Computed values

[r2SCAN+D3] LiCl·6H2O in C2: ΔHf = -1.15 eV/atom
[r2SCANh] La7B2N9 in P3: ΔHf = -1.52 eV/atom
[r2SCAN meta-GGA] La5S8I15 in P1: ΔHf = -1.25 eV/atom
[r2SCAN meta-GGA] nickel aluminum silicide (Ni4Al5Si) in P3m1: ΔHf = -0.63 eV/atom